We ran r2SCAN+rVV10 on C8H16N2S4 (P21/c) and found that its electrons per atom (filled shells, S 3p) is 4.1 and its band centre from the valence band top (filled shells, S 3p) is -2.02 eV.
When LaRhIrGe2 (I-4m2) is calculated with r²SCAN, the electrons per atom (filled shells, Ir 5d) is 8.0, the band centre from the Fermi level (filled shells, Ir 5d) is -3.37 eV, the electrons per atom (filled shells, Ge 4s) is 1.3, the band centre from the Fermi level (filled shells, Ge 4s) is -9.62 eV, the electrons per atom (filled shells, Ge 4p) is 2.7 and the band centre from the Fermi level (filled shells, Ge 4p) is -3.95 eV.